{"formula": "K2MgZn2Se4", "sg": "C2/m", "xc": "r²SCAN+rVV10", "formation energy [eV/atom]": -1.2}
{"formula": "BaTaF7", "sg": "Pa-3", "xc": "DFT (r2SCAN)", "formation energy [eV/atom]": -3.9}